The reaction Al* + 3 F* + 2 Hacnac(g) → AlF(acnac)2(g) + 2 HF(g) (acnac = 4-iminopent-2-en-2-olate) at the added Al atom (originally bonded to 5 F) on α-AlF3(01-12) with one added AlF3 unit (1.92 nm² cell) was studied in ωB97M-V//r2SCAN+rVV10 (remark: r2SCAN+rVV10 missed its lab check on which materials etch), where its ΔE$_{overall}$ per atom removed equals 2.42 eV.